Calculated properties

compound; space group; case; theory; E_rel (reference: P4mm ordering, 17% unlike pairs) [meV per atom]
Ru₃WNb₂Ti₂; P4mm; P4mm ordering, 33% unlike pairs; RPA@r2SCAN; -12.57